DFT results

Task: estimate the r2SCAN+rVV10 result for an isolated slab with 5 metal-atom layers built from bulk ferroelectric Pca21 ZrO2 in the (111) orientation (polar axis: c, adsorbed NH3: 1 per face, cell area: 46 Å²) (remark: not checked against measurements; sensitive to the arrangement of H).
Answer: E_vac at the face with positive polarisation charge referenced to E_vac at the face with negative polarisation charge -1.41 eV and ionisation energy minus that of the adsorbate-free film (taken from the bulk valence band edge, mean of both sides) -1.39 eV

Q: What does r2SCAN+rVV10 give for the reaction Si-O + NH3 → Si-NH2 + H-O of one molecule with one Si-O bond in SiOₓ glass (x = 1.75, simulated as Si40O70) (one 1.61 Å bond taken as typical, in a 142° Si–O–Si linkage with 4 O on the attacked Si and 2 Si on the leaving-group O, on reaching the transition state) (remark: the glass is a bond-switching model)?
A: The Si(attacked)–O(leaving) distance is 2.27 Å, the Si–N_mol distance at the attacked Si is 1.78 Å, the N–H distance (N from the molecule, H the transferred atom) is 1.47 Å and the distance d(O–H) between the leaving and transferred atoms is 1.06 Å.

Task: estimate the r2SCAN-D4//PBE0-D3(BJ) result for the gas-phase reaction HfCl → Hf + Cl (remark: not checked against measurements; spin-orbit coupling is treated only roughly; the program warned about an electronic state).
Answer: bond dissociation enthalpy at 298 K 475.3 kJ/mol

Task: estimate the r2SCAN result for boron arsenide (F-43m, no. 216) (stretched along [111], otherwise unconstrained).
Answer: volumetric strain at a tensile strain of 15% 13.5 %, volumetric strain at a tensile strain of 16.2% 14.7 % and volumetric strain at a tensile strain of 17.5% 15.9 %

Q: What does B2GP-PLYP-D3(BJ)//ωB97X-D3(BJ) give for the gas-phase dissociative ionization e⁻ + Al(SiMe3)Cl → Al(SiMe3)⁺ + Cl + 2 e⁻ (remark: not checked against measurements)?
A: The thermodynamic threshold energy at 0 K is 10.47 eV.

Q: What does rev-vdW-DF2 give for the reaction SiH2CH3* → CH3* + SiH2* on Si-terminated NbSi2(10-12) (remark: this method missed its lab check)?
A: The activation energy from the adsorbed reactant is 1.13 eV.

Q: What does LAK on r2SCAN geometries give for a Ga atom (bonded to 4 O; 3.20 Å from the defect) at interstitial H (charge -1; as H on metal; nearest metals Zn at 1.7 Å, Ga at 1.8 Å, In at 2.6 Å, Ga at 3.2 Å and Zn at 3.2 Å) in amorphous mixed oxide of indium, gallium and zinc in the atomic proportions 3:1:2 (remark: such values missed their lab check; a learned potential made the glass; usually not the lowest form at this charge; the sign means little, as η is near 1)?
A: The nuclear quadrupole coupling constant C_Q of ⁷¹Ga is 7.5 MHz.

Task: estimate the r2SCAN result for wurtzite GaN with Sc on 12.5% of the cation sites (stress-free, one quasi-random Ga42Sc6N48 cell) (remark: the same calculation in HSE06 missed its lab check).
Answer: computed VBM–CBM gap (counting any defect levels) 2.6 eV

Q: What does transition-state theory on optB88-vdW//r2SCAN+rVV10 give for (tert-butylimido)tris(dimethylamido)tantalum adsorbed on a full inhibitor layer of (dimethylamino)trimethylsilane (bound by SiMe3(NMe2) → SiC5H14N* + ½ H2; 2.0 per nm²), less one molecule per cell, on bare (110) face of tungsten (1.48 nm² slab cell, gas phase at 10 Pa) (remark: not checked against measurements; with estimated vibrations)?
A: The log10 of the equilibrium fractional coverage of the molecular (non-dissociated) precursor state at 250 °C, ignoring its reactions is -1.7.

Q: What does RPBE give for a 6-atom Ir cluster on bare RuAl(110) (lowest form found, unreacted with the surface) (remark: the same calculation in r2SCAN+rVV10 missed its lab check; a larger cell may hold a lower, longer shape)?
A: The −E_form per atom of the adsorbed cluster, relative to isolated adatoms (positive = stable) is 0.65 eV, the binding energy of one atom to the rest of the adsorbed cluster, relative to an isolated adatom (positive if bound) is 1.13 eV, the energy per atom relative to the bulk metal is 0.57 eV, the average energy per atom needed to remove all atoms of the cluster from the surface to vacuum as free atoms is 5.96 eV, the splitting energy into 4-atom + 2-atom adsorbed clusters is 1.19 eV and the splitting energy into 3-atom + 3-atom adsorbed clusters is 1.36 eV.

Q: What does r2SCAN + T-matrix and Boltzmann transport give for the Mo_i defect in 4H-silicon carbide (polytype 4H, charge state 0, directional avg.) (remark: this method missed its lab check)?
A: The defect density required to reduce the lattice thermal conductivity by 10% at 300 K is 2.4e+18 cm⁻³ and the defect density required to reduce the lattice thermal conductivity by 50% at 300 K is 3.6e+19 cm⁻³.

Q: What does r2SCAN ΔSCF on r2SCAN+rVV10 geometries give for a Si atom (in C2H7OSi; bonded to O and 2 C, and to O of the surface) of the adsorbed product of the step O-SiMe2(NMe2)* + H2O → O-SiMe2(OH)* + HNMe2 (earlier: SiMe2(NMe2)2 binds at O-H and loses NMe2 as HNMe2) on amorphous SiO2 surface at a coverage of 4.1 OH per nm² (adsorbed at a surface density of 0.69 × 10¹⁴ per cm²) (remark: its lab check passed, but had no case like this; one small patch, and a learned potential made the glass; the surface is metastable, as it has a lower form; the product may have lower forms)?
A: The Si 2p3/2 BE (vs. E_vac of the adsorbate-free surface, one-point calibration to experiment) is 107.42 eV, the XPS chemical shift of Si 2p3/2 from the substrate component is -1.44 eV, the Si 2p3/2 BE shift from the substrate line (initial-state part only) is -1.47 eV and the Si 2p3/2 XPS shift due to final-state effects, measured from the substrate's own peak is 0.03 eV.

Task: estimate the HSE06 result for Sc on Sn's site in rutile SnO2 (P42/mnm).
Answer: nearest-neighbour distance d_NN of Sc (neighbour: O), charge +1 1.97 Å, Sc dopant offset from the lattice site at q = +1 0.30 Å, nearest-neighbour distance d_NN of Sc (neighbour: O), charge 0 2.01 Å and Sc dopant offset from the lattice site at q = 0 0.15 Å

Task: estimate the optB88-vdW//rev-vdW-DF2 result for CH3N(CH2)CH3 on the (111) surface of iridium (remark: the same calculation in rev-vdW-DF2 missed its lab check).
Answer: formation energy (gas-phase references: CH4, NH3, H2) 1.39 eV

Task: estimate the HSE06 result for diffusion of interstitial S in bixbyite indium(III) oxide (Ia-3, no. 206) (path: the lowest for long-range travel, charge +2) (remark: a rival form or path lies close; not checked against measurements).
Answer: ΔP_min, lowest principal value of the transition-state elastic dipole tensor less the orientational average of the ground-state one (P > 0 for expansion) -7.4 eV, intermediate principal value of the saddle-point elastic dipole tensor relative to the orientation-averaged ground state (positive = expansive) -6.0 eV and ΔP_max, largest principal elastic dipole of the transition state after subtracting the orientation-averaged ground-state dipole (positive for dilatation of the crystal) 12.0 eV

Q: What does PBEsol ΔSCF on r2SCAN+rVV10 geometries give for a surface Hf atom (bonded to 6 O, and to O of the adsorbate; 1.6 Å below the adsorbate-free surface's top heavy atom; one of 2 alike) beside the adsorbed product of the step O-MoO2Cl* + H2O → O-MoO2(OH)* + HCl (earlier: MoO2Cl2 binds at O-H and loses Cl as HCl) on hydroxylated monoclinic HfO2(-111), with 2.3 terminal OH and 2.3 bridging OH per nm² (coverage 0.76 per nm²) (remark: its lab check passed, but had no case like this; the product may have lower forms; less sure for a transition metal in a compound)?
A: The XPS chemical shift of Hf 4f7/2 from the substrate component is 0.15 eV.

Q: What does transition-state theory on optB88-vdW//r2SCAN+rVV10 give for the reaction Ru(dmbd)(CO)3 → Ru(CO)3* + dmbd* (Ru(dmbd)(CO)3 = tricarbonyl(2,3-dimethylbutadiene)ruthenium) at a full inhibitor layer of butanethiol (bound by BuSH → C4H9S* + ½ H2; 5.6 per nm²) on bare TiN(100) (1.78 nm² cell, gas at 10 Pa) (remark: not checked against measurements; from a constrained structure, not a true saddle; its electronic state is in doubt; the final products' energy is unknown; the inhibitors move aside, over an unknown barrier; the reference layer relaxed to a lower form; with estimated vibrations)?
A: The log₁₀ of the net reaction rate per surface site (s⁻¹) at 150 °C, side reactions ignored is -73.8, the log₁₀ of the net reaction rate per surface site (s⁻¹) at 250 °C, side reactions ignored is -60.4 and the log₁₀ of the net reaction rate per surface site (s⁻¹) at 350 °C, side reactions ignored is -51.2.

Task: estimate the LDA result for anatase-type TiO2 containing 1 oxygen vacancy and 1 Ti-site Mg for every 16 formula units (lowest arrangement found, stress-free, space group Pm, the ideal anatase cell's axes a ≤ b, single domain at 0 K and fixed strain) (remark: the same calculation in r2SCAN+rVV10 missed its lab check; the cell is polar, so this may be a frozen ferroelectric's response).
Answer: Tr(ε_static)/3 39.2, a-axis static dielectric constant 46.7, zero-frequency dielectric constant for E ∥ b 47.8 and static k value in the c direction 23.2

Task: estimate the HSE06 on r2SCAN+rVV10 geometries result for a substrate-free film of 5 cation layers cut parallel to (001) from crystalline TiO2 of the α-PbO2 structure type (Pbcn) (indices based on a 4.5 × 5.5 × 4.9 Å unit cell, bare surfaces) (remark: not checked against measurements; these methods wrongly put other TiO2 phases below rutile).
Answer: ΔE vs. bulk rutile (P42/mnm) 368.9 meV per cation and bulk transformation energy from rutile (P42/mnm) to the polymorph from which the slab was cut -6.7 meV per cation

Task: estimate the HSE06 on r2SCAN geometries result for an O atom (neighbours Zn at 1.95 Å (which has 5 O), In at 2.04 Å (5 O), In at 2.12 Å (6 O); 2.78 Å from the defect) at an O vacancy (charge 0; the missing O was bonded to 4 In; nearest metals In at 2.2 Å, In at 2.2 Å, In at 2.4 Å, In at 2.4 Å and In at 3.1 Å) in amorphous mixed oxide of indium, gallium and zinc in the atomic proportions 4:2:3 (remark: such values missed their lab check; a learned potential made the glass).
Answer: nuclear quadrupole coupling constant C_Q of ¹⁷O 3.78 MHz and EFG asymmetry parameter η 0.71

Task: estimate the harmonic transition-state theory on r2SCAN+rVV10//rev-vdW-DF2 result for the reaction MoO2(acac)2* → MoO(acac)2* + O* on Mo(110) precovered with 3.4 C2H5 per nm² (1.75 nm² cell, acac: acetylacetonate) (remark: the same calculation in rev-vdW-DF2 missed its lab check on clean surfaces' barriers; may be too fast, as any rise to the separated fragments isn't counted).
Answer: decadic logarithm of the forward rate coefficient in s⁻¹ at 200 °C 4.9, decadic logarithm of the forward rate coefficient in s⁻¹ at 300 °C 6.3, decadic logarithm of the forward rate coefficient in s⁻¹ at 400 °C 7.3 and log10 of the reactive sticking coefficient at 300 °C, neglecting site blocking by the layer 0.0

Task: estimate the r2SCAN ΔSCF result for an O atom (neighbours Ga at 1.87 Å (which has 5 O), Ga at 1.91 Å (4 O), In at 2.19 Å (5 O), In at 2.38 Å (6 O)) in amorphous InGaZnO4 (a-InGaZnO4) (melt-quench model no. 3, without defects) (remark: not checked against measurements; a learned potential made the glass).
Answer: core-electron binding energy shift ΔCEBE of O 1s from the O mean in the defect-free film 0.64 eV

Q: What does RPBE ΔSCF on r2SCAN+rVV10 geometries give for an N atom (bonded to 2 H, and to 2 Ru of the surface) of intact adsorbed NH2 on 0.25 ML O(hcp)/Ru(0001)-(2×2) (adsorbed at a surface density of 0.99 × 10¹⁴ per cm²) (remark: not checked against measurements)?
A: The N 1s binding energy shift relative to N bonded to 3 H in gas-phase NH3, with the work function of the adsorbate-free surface added is -2.51 eV.

Task: estimate the HSE06 result for amorphous gallium zinc oxide (Ga:Zn = 1:5 in atomic ratio) with interstitial hydrogen (sample mean) (remark: a learned potential made the glass; the activation energy is too high, to judge by measurements).
Answer: long-range diffusion barrier relative to the most stable site, q = +1 1.29 eV

Task: estimate the r2SCAN + one-dimensional multiphonon theory with HSE06 coupling result for the H_i defect in sinoite (disilicon dinitride oxide) (total magnetic moment 0 μB for q = +1 and 1 μB for q = 0) (remark: a lower electronic state was found; one charge is never the lowest (negative U); one vibration describes it poorly; from an extrapolated curve; other routes probably dominate; such values missed their lab check badly, and real capture can be far faster).
Answer: electron capture cross-section σ_n at 300 K via direct multiphonon emission, defect charge q = +1 before capture 1.4e-15 cm²

Q: What does PBE0-D3(BJ)//ωB97X-D3(BJ) give for the gas-phase DEA pathway from BF(OH2) to F plus a B(OH2)⁻ ion consisting of weakly bound subunits (remark: not checked against measurements; the neutral has a lower form)?
A: The thermodynamic threshold energy at 0 K is 1.90 eV.

Task: estimate the ωB97X-D3(BJ) result for gaseous CBr3I⁻ (doublet, anion of: tribromoiodomethane).
Answer: q_Hirshfeld(C) -0.14 e, Hirshfeld charge per Br atom -0.12 e, q_Hirshfeld(I) -0.51 e, Hirshfeld spin population on the C atom 0.36, Hirshfeld spin density on each bromine atom 0.06 and Hirshfeld spin population on the I atom 0.45

Q: What does rev-vdW-DF2 give for SiCl2F2* on mixed Ru/Si-terminated RuSi(110) (CsCl structure) (remark: this method missed its lab check on binding energies)?
A: The ΔG of adsorption at 200 °C and a pressure of 10 Pa, harmonic adsorbate model is 0.87 eV, the ΔG of adsorption at 300 °C and a pressure of 10 Pa, harmonic adsorbate model is 1.10 eV and the ΔG of adsorption at 400 °C and a pressure of 10 Pa, harmonic adsorbate model is 1.33 eV.

Q: What does r2SCAN-D4//ωB97X-D3(BJ) give for the gas-phase dissociative ionization e⁻ + SiH2Et → SiHEt + H⁺ + 2 e⁻ (remark: not checked against measurements)?
A: The thermodynamic threshold energy at 0 K is 16.70 eV.

Q: What does LAK on r2SCAN geometries give for an O vacancy (charge +1; the missing O was bonded to 1 Ga and 3 Zn; nearest metals Zn at 1.6 Å, Zn at 1.7 Å, Zn at 2.4 Å, Ga at 3.1 Å and Ga at 3.3 Å) in a-Ga-Zn-O (cation ratio Ga:Zn = 1:1) (remark: not checked against measurements; a learned potential made the glass; this form is never the stable one in HSE06)?
A: The rms width of the whole ESR spectrum from In, Ga and H hyperfine coupling is 2.1 mT, the rms width of the whole ESR spectrum from In, Ga and H hyperfine coupling with the dominant nucleus omitted is 1.5 mT and the participation ratio P of the spin distribution (~160-atom cell, whole cell = 1) is 0.048.

Q: What does HSE06 (partly with r2SCAN force constants) + T-matrix and Boltzmann transport give for the Sb_Al defect in aluminum arsenide (defects of charge +2, ignoring scattering from mobile carriers) (remark: the same calculation in r2SCAN missed its lab check on dopants that give free carriers; the defect's scattering is probably a little low; from a small supercell, whose images affect the defect strongly)?
A: The defect density required to reduce the lattice thermal conductivity by 10% at 300 K is 3.3e+18 cm⁻³ and the defect density required to reduce the lattice thermal conductivity by 50% at 300 K is 4.4e+19 cm⁻³.

Task: estimate the RPBE on rescaled PBEsol geometries result for the [001]-oriented step edge on the (110) face of nickel monoaluminide (Pm-3m, no. 221) (unreconstructed single-layer step, vicinal (210) surface, terrace width 6.1 Å, second most stable edge termination in PBEsol at mid-range chemical potentials, lowest-coordinated atom Ni (CN 8), deficit of 0.5 Al atoms per period relative to bulk and terraces) (remark: the same calculation in r2SCAN+rVV10 missed its lab check).
Answer: step energy per repeat unit at the midpoint of the pure-element chemical potential limits 735 meV, ledge energy per unit length at the centre of the chemical potential window set by the pure elements 252.0 meV/Å, ledge energy per edge period in equilibrium with a pure nickel reservoir 413 meV and ledge energy per edge period in equilibrium with a pure aluminum reservoir 1057 meV